Calculations on BaAl2Ge2O8 (P-3) with DD-RSH-CAM yield a theoretical band gap of 8.6 eV. With HSE, we obtain for Ag$_2$RbPS$_4$ (I$\bar{4}$2m, tetragonal) a theoretical band gap of 2.3 eV. With HSE, we obtain for Cs2AgCuTe2 (Amm2, #38) a theoretical band gap of 1.3 eV. With DD-RSH-CAM, we obtain for AlWN$_3$ (Ama2, orthorhombic) a theoretical band gap of 3.1 eV. With HSE06+D3, we obtain for SiSSe (C2/m, monoclinic) a theoretical band gap of 3.4 eV. With HISS, we obtain for YAP (YAlO$_3$) a theoretical band gap of 8.3 eV. With HISS, we obtain for MoRh$_2$ (Cmcm, orthorhombic) a theoretical band gap of 0.0 eV. In experiments on MoRh2 (ε, hexagonal, P63/mmc), the band gap is 0 eV (a metal, no gap). With HSE, we obtain for layered LiMoO2 (R-3m) (at 6 GPa) a theoretical band gap of 0.0 eV.